Calculated properties

Formula  Space group  Case  Theory  Volume [Å³ per atom]
cubic NiPt  Pm-3m  at a pressure of 1.5 GPa  MEAM (force field)  12.7
SnCO4  C2/m  -  DFT (r2SCAN)  13.2
monoclinic W3Mo  P2/m  -  rev-vdW-DF2  15.9
rhombohedral WTaCSi  R3m  -  SevenNet-l3i5 (machine-learned potential)  13.5